Computed values

Within HSE06 on r2SCAN geometries, an In atom (bonded to 6 O; 3.86 Å from the defect) at an O vacancy holding one H (charge +1; as H on metal; the missing O was bonded to 2 Ga and 1 Zn; nearest metals Ga at 1.8 Å, Zn at 1.8 Å, Ga at 2.9 Å, Zn at 3.8 Å and Ga at 3.9 Å) in amorphous InGaZnO4 (a-InGaZnO4) (remark: such values missed their lab check, which had only other elements; a learned potential made the glass) is found to have a quadrupole coupling C_Q of ¹¹⁵In of 100 MHz.

Within r2SCAN on r2SCAN+rVV10 geometries, a C atom (in a molecule with no bond to the surface; bonded to 2 O and C) of intact adsorbed acetic acid on amorphous SiO2 with 4.1 OH per nm² (coverage 0.69 per nm²) (remark: one small patch, and a learned potential made the glass; the surface is metastable, as it has a lower form) is found to have a Bader charge of C (ground state) of 1.56 e, a Bader charge of C (with the core hole, counting its charge) of 0.47 e and an adsorbate's gain of Bader electrons with the core hole (which overstates the charge transfer) of 0.10.

Within HSE06-D3(BJ)//r2SCAN+rVV10, the reaction SiH2Cl* → SiH* + HCl(g) (elimination from an adsorbed fragment; the group's Cl leaves with one of its own H atoms) at the two atoms of one dimer (Ge-SiH2Cl and Ge-H) on H/Ge(001)-(2×1), H-covered everywhere but the reaction site (2.56 nm² surface cell) (remark: not checked against measurements) is found to have an activation barrier (from the start of the path) of 2.94 eV and a reverse barrier (from the adsorbed products) of 0.51 eV.

interfacial N in the Rh(111)/Ti-TiN(111) coincidence interface (Ti-terminated TiN) (most energetically favourable site, 1 impurity atom per 1.00 nm², cell matching 16:13, misorientation 13.9°, strain on TiN -0.4%/-0.4%) was studied in DFT (r2SCAN) (remark: an idealized interface, with no sites tried inside the TiN), where its shortest N-Rh distance from the solute equals 2.00 Å, its shortest N-Ti distance from the solute equals 2.11 Å, its Bader charge of the N solute equals -1.28 e and its Voronoi volume of the N solute equals 9.2 Å³.

a two-atom system of uncharged Pd and Hg in free space (zero of energy at infinitely separated atoms, lowest electronic state obtained) was studied in scalar-relativistic r2SCAN (remark: not checked against measurements), where its interaction energy (1.5 Å apart) equals 34.59 eV, its interaction energy (1.6 Å apart) equals 21.99 eV, its interaction energy (1.8 Å apart) equals 8.122 eV, its interaction energy (2 Å apart) equals 2.235 eV, its interaction energy (2.2 Å apart) equals -0.071 eV and its interaction energy (2.4 Å apart) equals -0.822 eV.

Cl/NiSi(010), MnP-type substrate, one adsorbed Cl atom per cell (surface cell area 114 Å²) was studied in DFT (r2SCAN), where its mean Si-Cl bond length between added atoms and the substrate equals 2.10 Å.

An F atom (in HF, which has no bond to the surface; bonded to H; donating an H bond to F) of reacted F2 (split into HF (with H from the slab, with no bond to the surface) and F (on Al)) on AlN(0001), with NH2 on three in four of the top Al atoms and NH3 on the rest (coverage 1.00 per nm²) was studied in HSE06 ΔSCF on r2SCAN+rVV10 geometries (remark: not checked against measurements; the slab has an unscreened polarization field; other products may be lower), where its core-level F 1s binding-energy shift (relative to F bonded to F in gaseous F2) equals -6.09 eV.

cod adsorbed on Si-terminated PtSi(011) (axes b < a < c) (cod: 1,5-cyclooctadiene) was studied in optB88-vdW//rev-vdW-DF2 (remark: the same calculation in rev-vdW-DF2 missed its lab check), where its adsorption energy (negative if bound) equals -1.98 eV and its formation energy (against CH4(g) and H2(g)) equals 6.15 eV.

a 5-layer stack of WSe2 in AbA CaC AbA BaB AcA stacking (stacking written from the bottom layer up, anion sites capitalized) was studied in HSE06 on r2SCAN+rVV10 geometries (remark: not checked against measurements), where its calculated band gap equals 1.63 eV.

Within rev-vdW-DF2 on r2SCAN+rVV10 geometries, the reaction Si-CH3 + H2 → Si-H + CH4 of one molecule with one Si-CH3 bond in Si30C10O55H30 model of organosilicate glass (SiCOH) with a methyl-to-silicon ratio of 1:3 (one bond chosen for a low TS, 1.83 Å long, coordination 3 O + 1 C at the attacked Si and 3 H + 1 Si at the leaving C, angles to the bond at that C 107°, 112°, 113°) (remark: barely checked against measurements; the glass is a bond-switching model; other bonds change too; probably about 0.2 eV too low, to judge by coupled cluster on molecules) is found to have a transition-state energy (relative to the free gas and the empty glass) of 2.84 eV and an activation barrier (from the molecule's lowest state beside the bond) of 2.93 eV.

The H–La complex (H_i–La_Hf) in monoclinic hafnia (charge -1, spin 1/2, about C1 symmetry, nucleus: Hf with 7 O at 2.03 to 2.26 Å and 1 H at 2.37 Å, with the most spin) was studied in hybrid DFT (HSE06) (remark: this charge is never the stable one), where its net spin on the atom (in its Voronoi cell) equals 0.318 electrons, its net s spin on the atom (in its PAW sphere) equals 0.002 electrons, its net p spin on the atom (in its PAW sphere) equals 0.003 electrons and its net d spin on the atom (in its PAW sphere) equals 0.281 electrons.

D019 ZrNi3 (P63/mmc) (r2SCAN structure) was studied in LAK, where its mean Fermi velocity equals 3.76 ×10⁵ m/s.

atomic Si adsorbed on Si-terminated tetragonal MoSi2(112) precovered with 14.5 O per nm² (1.24 nm² cell) was studied in RPBE//rev-vdW-DF2 (remark: the same calculation in rev-vdW-DF2 missed its lab check on clean surfaces; the surface itself rearranges; the layer rearranges into a higher form than its reference, and a lower one may exist; the layer has a lower arrangement that the search missed; may include a further rebuilding of the surface), where its formation energy (against SiH4(g) and H2(g)) equals 2.33 eV and its change in adsorption energy from the clean surface (positive if weaker) equals 2.31 eV.

Within PBE0-D3(BJ)//ωB97X-D3(BJ), gas-phase ligand exchange between In(CH3)3 and BH3 to form InH(CH3)2 and BH2CH3 (remark: not checked against measurements) is found to have a reaction enthalpy at 298 K of -40.4 kJ/mol.

Within LAK on r2SCAN geometries, an O atom (bonded to 2 In and 2 Zn; 3.37 Å from the defect) at interstitial H (charge -1; as a hydroxyl; nearest metals Zn at 2.3 Å, Zn at 2.6 Å, Zn at 2.6 Å, Zn at 2.6 Å and Zn at 2.7 Å) in amorphous In-Zn-O with In:Zn = 1:2 (remark: such values missed their lab check; a learned potential made the glass; it may ionize in a larger cell; metals trap two of the electrons, and in HSE06 such forms are almost never as stable as charge +1) is found to have a quadrupole coupling C_Q of ¹⁷O of 1.18 MHz.

Within RPBE//rev-vdW-DF2, CH3NH* dissociation to CH3N* + H* on the NiAl(110) surface exposing both Al and Ni is found to have an activation barrier from the adsorbed reactant of 0.90 eV.

Si_Rh–V_Rh defect complex in rhodium silicide (Pnma, no. 62) was studied in DFT-PBEsol (remark: not checked against measurements), where its binding energy (positive if they attract) (Rh vacancy and Si on Rh's site) equals 0.47 eV.

rutile TiO2 with 1 Al for Ti and 1 interstitial H in 8 formula units (lowest arrangement found, (110) film at 0% biaxial strain, space group P1, the ideal rutile cell's axes a ≤ b, single domain at 0 K and fixed strain) was studied in DFT-PBEsol (remark: the same calculation in r2SCAN+rVV10 missed its lab check; seems to include a switch that may be irreversible; the cell is polar, so this may be a frozen ferroelectric's response; r2SCAN+rVV10 missed a lab check of how strain shifts anatase's soft mode; undoped rutile TiO2 comes out much too soft), where its polarization induced by 1 MV/cm (normal to the film, in the softer sense) equals 19.76 μC/cm² and its energy density stored at 1 MV/cm (normal to the film, in the softer sense) equals 6.97 J/cm³.

Within r2SCAN-D4//ωB97X-D3(BJ), the gas-phase electron-impact dissociative ionization e + Ru(CO)(PH3) → Ru(PH3)⁺ + CO + 2e (remark: not checked against measurements; a ground state's spin is unsure) is found to have a thermochemical threshold energy at 0 K of 8.85 eV.

Within harmonic transition-state theory on r2SCAN+rVV10//rev-vdW-DF2, the reaction cyclo[CCHCHCHCH]* → cyclo[CCCHCHCH]* + H* on Si-terminated TaSi2(10-12) (remark: the same calculation in rev-vdW-DF2 missed its lab check on barriers; the surface itself rearranges) is found to have a log10 of the backward rate constant in s⁻¹ (300 °C, per site at unit coverages) of 1.8.

a two-atom system of uncharged O and Ca in free space (zero of energy at infinitely separated atoms, lowest electronic state obtained) was studied in scalar-relativistic CCSD(T) (remark: not checked against measurements), where its interaction energy (1.5 Å apart) equals -1.820 eV.

Within hybrid DFT (HSE06), La on Al's site in a stack of amorphous Al2O3 between TiN(001) electrodes (8.5 Å from the electrode's outer plane at interface 1, in the amorphous Al2O3, at a site bonded to 4 O, 8.6×10¹³ per cm²) (remark: one site in one model; includes another atom's leaving its site) is found to have a charge state at the electrode's Fermi level of 0.00 e, a number of Bader electrons that the electrode gains from the defect of -0.02, a length of the La atom's shortest bond, to O of 2.27 Å and a Bader charge of the La atom of 2.21 e.

Within DFT (r2SCAN), an O atom (bonded to 2 In and 1 Ga at 1.98 to 2.10 Å) in amorphous In-Ga-Zn-O (In:Ga:Zn = 2:2:1) (quenched structure 2, no defects) (remark: such values missed their lab check; a learned potential made the glass) is found to have a quadrupole coupling C_Q of ¹⁷O of 5.71 MHz and a field-gradient asymmetry η of 0.62.

Within RPBE on r2SCAN+rVV10 geometries, Al single atom + 2 V_Se2 (adjacent columns) in free-standing 1H-MoSe2 monolayer (remark: not checked against measurements; a trap on the path costs more to leave; leaving the opening costs more; this method shows no barrier at that structure) is found to have a barrier to pass through the sheet from where it lands of -0.03 eV.

A Ru atom (in C5H5Ru; bonded to 5 C, and to 2 N of the surface) of the adsorbed product of the step N-H* + RuCp2 → N-Ru(C5H5)* + CpH on β-Si3N4(0001) with 6.0 NH2 and 6.0 NH per nm² (coverage 0.67 per nm²) was studied in r2SCAN ΔSCF on r2SCAN+rVV10 geometries (remark: its lab check passed, but had no case like this; its calibration, in a metal, may not carry over; the product may have lower forms; less sure for a transition metal in a compound), where its core-level Ru 3d5/2 binding energy (from the vacuum level of the adsorbate-free surface, calibrated to one measured line) equals 284.35 eV.

Within DFT (r2SCAN), La on Al's site next to interstitial H in α-Al2O3 (R-3c) (charge +1, C1 symmetry, atom: the defect's H, with 1 O as neighbours) is found to have a distance H···O (to the nearest acceptor that the O-H faces) of 1.78 Å, a distance O···O (to the nearest acceptor that the O-H faces) of 2.56 Å and an angle O-H···O (to the nearest acceptor that the O-H faces) of 133 degrees.

SiH2Br2 adsorbed on the clean Cu(111) surface (molecular adsorption, coverage 1.14 nm⁻²) was studied in vdW-DF2 (remark: the same calculation in r2SCAN+rVV10 missed its lab check; at best metastable, as a reacted form is lower in r2SCAN+rVV10), where its adsorption energy (negative if bound) equals -0.32 eV.

Within HSE06 on r2SCAN geometries, a Ga atom (neighbours O at 1.83, 1.84, 1.85 and 1.87 Å; H at 2.13 Å; nearest metal Ga at 2.78 Å; 2.13 Å from the defect) at interstitial H (charge 0; as H on metal; nearest metals Ga at 2.1 Å, Ga at 2.2 Å, Ga at 2.9 Å, Ga at 2.9 Å and In at 3.1 Å) in amorphous In-Ga-O with In:Ga = 1:5 (remark: a learned potential made the glass; the structure isn't a minimum in HSE06; this form is never the stable one in HSE06) is found to have a net s spin on the atom (in its PAW sphere) of -0.006 electrons, a net p spin on the atom (in its PAW sphere) of -0.005 electrons and a net d spin on the atom (in its PAW sphere) of 0.007 electrons.

The band of the Si-H stretch of SiH3 bonded to Si (the lower in wavenumber of 2 such; one mode per cell) at the reacting site after the step SiH4(g) → SiH3* + H* (at an atom of a step's edge and the lower terrace's nearest (bare Si and bare C); with very narrow terraces) on otherwise H-covered 4H-SiC(000-1) with bilayer steps (cell area 2.6 nm²) was studied in DFT-PBEsol (remark: not checked against measurements; the product may have lower forms; rough, from few k-points), where its infrared intensity (per cell, summed over both in-plane directions) equals 1.3 km/mol.

Within r2SCAN+rVV10, pseudomorphic Ta on Pd(111) (remark: this method missed its lab check on wetting; the program warned about an electronic state; the slab's magnetism may be an artefact) is found to have an energy per atom to add monolayer 1 from the unstrained bulk metal (negative if it wets) of 0.34 eV, an energy per atom to add monolayer 2 from the unstrained bulk metal of 0.06 eV, an energy per atom to add monolayer 3 from the unstrained bulk metal of 0.31 eV, a change in surface energy from the first monolayer, against the bulk metal of 0.84 J/m², a binding energy per atom of the first monolayer against free atoms (positive if bound) of 7.96 eV and an energy per atom to bury the first monolayer under the substrate's top layer of -1.12 eV.

A Zn atom (neighbours O at 1.94, 2.01 and 2.03 Å; H at 1.67 Å; nearest metal In at 2.95 Å; 1.67 Å from the defect) at interstitial H (charge -1; as H on metal; nearest metals Zn at 1.7 Å, In at 2.0 Å, Ga at 2.7 Å, In at 3.2 Å and In at 3.3 Å) in amorphous In-Ga-Zn oxide (In:Ga:Zn = 2:1:1) was studied in DFT (r2SCAN) (remark: not checked against measurements; a learned potential made the glass; usually not the lowest form at this charge; without the cell's charged background, about 0.2 eV higher per unit of positive charge; with the core hole its sign may differ), where its initial-state Zn 1s binding-energy shift (relative to its element's mean in the defect-free film) equals 0.20 eV and its initial-state Zn 1s binding-energy shift (relative to the same atom without the defect) equals -0.01 eV.

the surface reaction MoF5* + Si* → MoF4* + SiF* on the Si-terminated Mo3Si(110) surface was studied in harmonic transition-state theory on optB88-vdW//rev-vdW-DF2 (remark: the same calculation in rev-vdW-DF2 missed its lab check on barriers; the path may rise further; only an estimate, as no saddle converged), where its log10 of the forward rate constant in s⁻¹ (200 °C, per site at unit coverages) equals 5.5, its log10 of the forward rate constant in s⁻¹ (300 °C, per site at unit coverages) equals 6.7 and its log10 of the forward rate constant in s⁻¹ (400 °C, per site at unit coverages) equals 7.6.